Computed values

LiBeB4N5 in No. 63 / r2SCAN / magnetization M: 0.0 μB per atom
AcScO3 in No. 160 / r2SCAN+rVV10 / magnetization M: 0.0 μB per atom
RbSrHfF7 in No. 63 / r2SCAN / magnetization M: 0.0 μB per atom
CaBi2Se4 in No. 119 / r2SCAN+rVV10 / magnetization M: 0.0 μB per atom